Computed values

When the solution-phase reaction SiF3(SiF3) + H2O → SiHF3 + SiF3(OH) (solvent: water) (solutes in molecular (undissociated) form, 1 M in pure water, implicit solvation only) is calculated with DLPNO-CCSD(T)/CBS//B3LYP-D4 plus ωB97M-V/SMD solvation (remark: checked against only a few measurements), the ΔG_rxn at 25 °C is -155.6 kJ mol⁻¹.
When the solution-phase reaction H2O2 + Si(OH)3(SiH2SiH3) → H2O + Si(OH)3(OSiH2SiH3) (solvent: water) (solutes in molecular (undissociated) form, 1 M in pure water, implicit solvation only) is calculated with DLPNO-CCSD(T)/CBS//B3LYP-D4 plus ωB97M-V/SMD solvation (remark: checked against only a few measurements), the ΔG_rxn at 25 °C is -544.0 kJ mol⁻¹.